| crystal | case | functional | remark | ¹⁷O quadrupolar coupling constant C_Q [MHz] |
|---|---|---|---|---|
| a-InGaZnO₄ model prepared by cooling at 270 K/ps | O atom (bonded to 1 In and 2 Ga; 2.71 Å from the defect) at an O vacancy holding one H (charge +1; as H on metal; the missing O was bonded to 1 In, 1 Ga and 2 Zn; nearest metals Zn at 1.6 Å, In at 2.2 Å, Zn at 2.6 Å, Ga at 3.1 Å and In at 3.4 Å) | HSE06 on r2SCAN geometries | such values missed their lab check; a learned potential made the glass; includes a lasting rearrangement of the glass | 5.33 |